Sn3GeC4, 2D slab by PBEsol (remark: doubtful: the cell and its end members may not have kept one structure) -> alloy formation energy referenced to the corresponding GeC and SnC sheets 30.27 meV/atom